| formula | space group | case | method | remark | result |
|---|---|---|---|---|---|
| orthorhombic ZrPbO₃ | - | hole-type charge carriers | r2SCAN + spin-orbit coupling | - | maximum power factor per unit relaxation time (PF/τ) at 300 K 11 ×10¹⁰ W/(m K² s); maximum power factor per unit relaxation time (PF/τ) at 600 K 22 ×10¹⁰ W/(m K² s); maximum power factor per unit relaxation time (PF/τ) at 900 K 28 ×10¹⁰ W/(m K² s) |
| AlAgSiS₄ | I4̄, no. 82 | hole-type charge carriers | r2SCAN + spin-orbit coupling | - | maximum power factor per unit relaxation time (PF/τ) at 300 K 24 ×10¹⁰ W/(m K² s); maximum power factor per unit relaxation time (PF/τ) at 600 K 38 ×10¹⁰ W/(m K² s); maximum power factor per unit relaxation time (PF/τ) at 900 K 39 ×10¹⁰ W/(m K² s) |
| cubic Lu₂O₃ | - | free carriers (electrons) | HSE06 + spin-orbit coupling | - | maximum power factor per unit relaxation time (PF/τ) at 300 K 2.7 ×10¹⁰ W/(m K² s); maximum power factor per unit relaxation time (PF/τ) at 600 K 7.4 ×10¹⁰ W/(m K² s); maximum power factor per unit relaxation time (PF/τ) at 900 K 13 ×10¹⁰ W/(m K² s) |
| ordered GeTe₀.₅Se₀.₅ | R3m, no. 160 | free carriers (electrons) | r2SCAN + spin-orbit coupling | The undoped crystal's own electrons and holes change the coefficient by 10 μV/K or more up to 10¹⁸ per cm³ at 300 K, up to 10¹⁹ at 600 K and up to 10²⁰ at 900 K, and the second set's often at heavier doping and lower temperature too. Those values hang on the gap, and on giving electrons and holes the same relaxation time. r2SCAN usually makes a gap too narrow. HSE06 gives these bands a gap of 0.30 eV | maximum power factor per unit relaxation time (PF/τ) at 300 K 14 ×10¹⁰ W/(m K² s); maximum power factor per unit relaxation time (PF/τ) at 600 K 40 ×10¹⁰ W/(m K² s); maximum power factor per unit relaxation time (PF/τ) at 900 K 75 ×10¹⁰ W/(m K² s) |
| YZn3N3 | P63/mmc | electrons | HSE06 + spin-orbit coupling | - | maximum power factor per unit relaxation time (PF/τ) at 300 K 1.7 ×10¹⁰ W/(m K² s); maximum power factor per unit relaxation time (PF/τ) at 600 K 5.0 ×10¹⁰ W/(m K² s); maximum power factor per unit relaxation time (PF/τ) at 900 K 9.1 ×10¹⁰ W/(m K² s) |
| MgHgSe2 | R3m | holes | r2SCAN + spin-orbit coupling | The undoped crystal's own electrons and holes change the coefficient by 10 μV/K or more up to 10¹⁸ per cm³ at 600 K and up to 10¹⁹ at 900 K, and the second set's often at heavier doping and lower temperature too. Those values, of which some even have their sign reversed, hang on the gap, and on giving electrons and holes the same relaxation time. r2SCAN usually makes a gap too narrow. HSE06 gives these bands a gap of 1.00 eV | maximum power factor per unit relaxation time (PF/τ) at 300 K 7.2 ×10¹⁰ W/(m K² s); maximum power factor per unit relaxation time (PF/τ) at 600 K 21 ×10¹⁰ W/(m K² s); maximum power factor per unit relaxation time (PF/τ) at 900 K 38 ×10¹⁰ W/(m K² s) |
| magnesium platinum oxide (MgPt₃O₆) | Cmmm, no. 65 | hole-type charge carriers | r2SCAN + spin-orbit coupling | The undoped crystal's own electrons and holes change the coefficient by 10 μV/K or more up to 10¹⁹ per cm³ at 600 K and up to 10²⁰ at 900 K, and the second set's often at heavier doping and lower temperature too. Those values hang on the gap, and on giving electrons and holes the same relaxation time. r2SCAN usually makes a gap too narrow. HSE06 gives these bands a gap of 1.21 eV | maximum power factor per unit relaxation time (PF/τ) at 300 K 40 ×10¹⁰ W/(m K² s); maximum power factor per unit relaxation time (PF/τ) at 600 K 57 ×10¹⁰ W/(m K² s); maximum power factor per unit relaxation time (PF/τ) at 900 K 67 ×10¹⁰ W/(m K² s) |
| stannite CdCu₂GeTe₄ | - | free carriers (electrons) | r2SCAN + spin-orbit coupling | The undoped crystal's own electrons and holes change the coefficient by 10 μV/K or more up to 10¹⁹ per cm³ at 300 K, up to 10¹⁹ at 600 K and up to 10²⁰ at 900 K, and the second set's often at heavier doping and lower temperature too. Those values hang on the gap, and on giving electrons and holes the same relaxation time. r2SCAN usually makes a gap too narrow. HSE06 gives these bands a gap of 0.48 eV | maximum power factor per unit relaxation time (PF/τ) at 300 K 3.6 ×10¹⁰ W/(m K² s); maximum power factor per unit relaxation time (PF/τ) at 600 K 9.8 ×10¹⁰ W/(m K² s); maximum power factor per unit relaxation time (PF/τ) at 900 K 15 ×10¹⁰ W/(m K² s) |
| K2Pb(SO4)2 | R-3m | holes | r2SCAN + spin-orbit coupling | - | maximum power factor per unit relaxation time (PF/τ) at 300 K 16 ×10¹⁰ W/(m K² s); maximum power factor per unit relaxation time (PF/τ) at 600 K 22 ×10¹⁰ W/(m K² s); maximum power factor per unit relaxation time (PF/τ) at 900 K 23 ×10¹⁰ W/(m K² s) |
| BaCa2S3 | P-3m1 | holes | r2SCAN + spin-orbit coupling | - | maximum power factor per unit relaxation time (PF/τ) for Seebeck magnitudes ≥ 100 μV/K at 300 K 8.1 ×10¹⁰ W/(m K² s) |
| silver bismuth telluride (AgBiTe₂) | R3̄m, no. 166 | hole-type charge carriers | HSE06 + spin-orbit coupling | - | maximum power factor per unit relaxation time (PF/τ) at 300 K 51 ×10¹⁰ W/(m K² s); maximum power factor per unit relaxation time (PF/τ) at 600 K 130 ×10¹⁰ W/(m K² s); maximum power factor per unit relaxation time (PF/τ) at 900 K 190 ×10¹⁰ W/(m K² s) |
| ordered In₀.₅Al₀.₅Sb | I4̄2d, no. 122 | free carriers (electrons) | r2SCAN + spin-orbit coupling | The undoped crystal's own electrons and holes change the coefficient by 10 μV/K or more up to 10¹⁸ per cm³ at 900 K, and the second set's often at heavier doping and lower temperature too. Those values hang on the gap, and on giving electrons and holes the same relaxation time. r2SCAN usually makes a gap too narrow. HSE06 gives these bands a gap of 1.15 eV | maximum power factor per unit relaxation time (PF/τ) at 300 K 15 ×10¹⁰ W/(m K² s); maximum power factor per unit relaxation time (PF/τ) at 600 K 54 ×10¹⁰ W/(m K² s); maximum power factor per unit relaxation time (PF/τ) at 900 K 100 ×10¹⁰ W/(m K² s) |